a-HfO$_{2}$ with 6.7 F/nm², tricarbonyl(trimethylenemethane)ruthenium adsorbed on a full inhibitor layer of butanethiol (bound by BuSH + F* → C4H9S* + HF; 4.2 per nm²), less one molecule per cell,, A = 1.19 nm² per cell / transition-state theory on rev-vdW-DF2//r2SCAN+rVV10 (remark: not checked against measurements; one patch of a glass that a learned potential made; the slab has a lower form; with estimated vibrations) / Arrhenius activation energy E$_{a}$,des for desorption of the intact molecule, T = 250 °C 0.52 eV / log10 k$_{des}$ (k$_{des}$ in s⁻¹) for desorption of the intact molecule at 150 °C 11.3 / log10 k$_{des}$ (k$_{des}$ in s⁻¹) for desorption of the intact molecule at 250 °C 12.5
clean (110) facet of W, H2O adsorbed on a full inhibitor layer of 1-hexyne (bound by BuCCH → C6H9* + ½ H2; 5.4 per nm²), A = 1.48 nm² per cell / transition-state theory on optB88-vdW//r2SCAN+rVV10 (remark: r2SCAN+rVV10 missed its lab check on layers' densities and losses) / Arrhenius activation energy E$_{a}$,des for desorption of the intact molecule, T = 250 °C 0.30 eV / log10 k$_{des}$ (k$_{des}$ in s⁻¹) for desorption of the intact molecule at 150 °C 11.4 / log10 k$_{des}$ (k$_{des}$ in s⁻¹) for desorption of the intact molecule at 250 °C 12.1 / log10 k$_{des}$ (k$_{des}$ in s⁻¹) for desorption of the intact molecule at 350 °C 12.5 / log10 k$_{des}$ (k$_{des}$ in s⁻¹) for desorption of the intact molecule at 450 °C 12.8